Calculated properties

compound & case & theory & remark & Hill bulk modulus [GPa] & Hill shear modulus [GPa] \\
\hline
Gd,Ti-codoped polar orthorhombic (Pca2_1) ZrO$_{2}$ with Gd on 12.5% and Ti on 6.25% of the cation sites and compensating vacancies on 3.12% of the O sites & zero external stress, random alloy modelled by one Zr$_{26}$Gd$_{4}$Ti$_{2}$O$_{62}$ SQS & r2SCAN+rVV10 & not checked against measurements; the polar phase is strongly distorted & 203 & 88 \\
polar orthorhombic (Pca21) HfO$_{2}$ with Al on 3.12% of the cation sites and F on 1.56% of the anion sites & zero external stress, random alloy modelled by one Hf$_{31}$AlO$_{63}$F SQS & r2SCAN+rVV10 & not checked against measurements & 219 & 116 \\
polar orthorhombic (Pca21) HfO$_{2}$ with La on 3.12% of the cation sites and F on 1.56% of the anion sites & zero external stress, random alloy modelled by one Hf$_{31}$LaO$_{63}$F SQS & r2SCAN+rVV10 & not checked against measurements & 223 & 116 \\
Y,Ti-codoped polar orthorhombic (Pca2_1) ZrO$_{2}$ with Y on 12.5% and Ti on 6.25% of the cation sites and compensating vacancies on 3.12% of the O sites & zero external stress, random alloy modelled by one Zr$_{26}$Y$_{4}$Ti$_{2}$O$_{62}$ SQS & LDA & not checked against measurements; the polar phase is strongly distorted & 213 & 88 \\
polar o-Hf$_{0.5}$Zr$_{0.5}$O$_{2}$ with 9.38% of the cations replaced by Co and 4.69% of the O sites left vacant as compensation & zero external stress, random alloy modelled by one Zr$_{15}$Hf$_{14}$Co$_{3}$O$_{61}$ SQS & HSE06 & not checked against measurements & 192 & 84 \\
polar orthorhombic (Pca21) ZrO2 with Y on 9.38% of the cation sites and V on 9.38% of the cation sites & stress-free, one quasi-random Zr26Y3V3O64 cell & HSE06 & not checked against measurements; the polar phase is strongly distorted; uncertain, as one strain is very soft & 151 & 48 \\
Pca2₁ ZrO$_{2}$ with Ge on 6.25% of cation sites, the dopants filling neighbouring cation planes one after another along b & unstrained Zr$_{30}$Ge$_{2}$O$_{64}$ supercell & LDA & not checked against measurements & 216 & 95 \\
polar orthorhombic (Pca21) ZrO2 with Zn on 3.12% of the cation sites and Mo on 3.12% of the cation sites & stress-free, one quasi-random Zr30ZnMoO64 cell & LDA & not checked against measurements & 212 & 102 \\
monoclinic (P21/c) HfO2 with Y on 12.5% of the cation sites, Ce on 6.25% of the cation sites and compensating vacancies on 3.12% of the O sites & stress-free, one quasi-random Hf26Y4Ce2O62 cell & r2SCAN+rVV10 & not checked against measurements & 193 & 86 \\
tetragonal Hf$_{0.5}$Zr$_{0.5}$O$_{2}$ in P42/nmc with Gd at 3.12% and Sc at 3.12% of the cation sites and O vacancies at 1.56% of the O sites for charge neutrality & zero external stress, random alloy modelled by one Hf$_{15}$Zr$_{15}$GdScO$_{63}$ SQS & r2SCAN+rVV10 & not checked against measurements & 190 & 63 \\
polar o-HfO$_{2}$ (Pca2_1) with a cation sublattice that is 6.25% W and 3.12% vacant, the vacancies compensating the W & zero external stress, random alloy modelled by one Hf$_{29}$W$_{2}$O$_{64}$ SQS & PBEsol & not checked against measurements & 192 & 103 \\
La,Ti-codoped polar orthorhombic (Pca2_1) Hf$_{0.5}$Zr$_{0.5}$O$_{2}$ with La on 6.25% and Ti on 3.12% of the cation sites and compensating vacancies on 1.56% of the O sites & zero external stress, random alloy modelled by one Zr$_{15}$Hf$_{14}$La$_{2}$TiO$_{63}$ SQS & r2SCAN+rVV10 & not checked against measurements & 196 & 99 \\
polar orthorhombic (Pca21) Hf0.5Zr0.5O2 with Gd on 3.12% of the cation sites, Ga on 3.12% of the cation sites and compensating vacancies on 1.56% of the O sites & stress-free, one quasi-random Hf15Zr15GdGaO63 cell & PBEsol & not checked against measurements & 208 & 96 \\
polar orthorhombic (Pca21) ZrO2 with Ge on 6.25% of the cation sites and uncompensated vacancies on 3.12% of the O sites & stress-free, one quasi-random Zr30Ge2O62 cell & LDA & not checked against measurements & 151 & 94 \\
tetragonal (P42/nmc) ZrO2 with Sn on 12.5% of the cation sites & stress-free, one quasi-random Zr28Sn4O64 cell & r2SCAN+rVV10 & not checked against measurements & 164 & 62 \\
tetragonal ZrO$_{2}$ in P42/nmc with Sn at 3.12% of the cation sites and uncompensated O vacancies at 1.56% of the O sites & zero external stress, random alloy modelled by one Zr$_{31}$SnO$_{63}$ SQS & r2SCAN+rVV10 & not checked against measurements & 186 & 68 \\